{"formula": "Pt1 S2 Se1 Sn1", "sg": "No. 12", "case": "-1.5% (010) biaxial strain", "xc": "HISS", "calculated smallest valence-to-conduction band gap at the same k-point [eV]": 2.346}
{"formula": "ordered InAs₀.₂₅P₀.₂₅Sb₀.₅", "sg": "No. 82", "case": "+1% uniaxial deformation along [001]", "xc": "Hartree-Fock", "calculated smallest valence-to-conduction band gap at the same k-point [eV]": 5.546}